Computed values

low-cristobalite SiO2(101) with 4.9 single silanol groups per square nanometre, reaction O-HfCl2(OH)* + H2O → O-HfCl(OH)2* + HCl (co-reactant's ligand exchange; following O-H* + HfCl4 → O-HfCl3* + HCl and then O-HfCl3* + H2O → O-HfCl2(OH)* + HCl; the grafted Hf is bonded to one O and one OH of the surface), 1.63 nm² slab cell by rev-vdW-DF2//r2SCAN+rVV10 (remark: r2SCAN+rVV10 missed its lab check on barriers) -> E_a from the adsorbed state 0.95 eV, E_TS relative to separated reactants 0.11 eV, energy barrier of the reverse surface reaction, from adsorbed products 0.17 eV, overall barrier height, largest energy difference between any state and a later, higher one, counting desorption 1.11 eV
F-terminated Si(100)-(2×1) (one F per dimer atom), etch step (*Si)2(*SiF)Si• + HCl(g) → (*Si)2(*SiF)SiCl + H(g) (the dangling bond taking Cl from HCl), periodic slab with a lateral area of 1.18 nm² by RPBE//r2SCAN+rVV10 (remark: r2SCAN+rVV10 missed its lab check on barriers; semilocal DFT tends to lower or remove radicals' barriers) -> E_a (from the adsorbed state) 0.78 eV, TS energy relative to isolated reactants 0.92 eV, backward activation energy E_a,b (adsorbed products as reference) 0.22 eV, overall activation barrier including desorption (largest uphill energy difference from any state to a later one) 0.92 eV